When Au$_{2}$BiPd$_{9}$ (space group #123) is calculated with r²SCAN, the mean Bader basin volume (Pd) is 15.5 Å³, the mean Bader basin volume (Au) is 17.4 Å³ and the mean Bader basin volume (Bi) is 18.0 Å³.
When InK$_{3}$Sc$_{2}$Te$_{6}$ (space group #12) is calculated with r²SCAN+rVV10, the mean Bader basin volume (K) is 22.3 Å³, the mean Bader basin volume (Sc) is 12.1 Å³, the mean Bader basin volume (In) is 19.5 Å³ and the mean Bader basin volume (Te) is 46.7 Å³.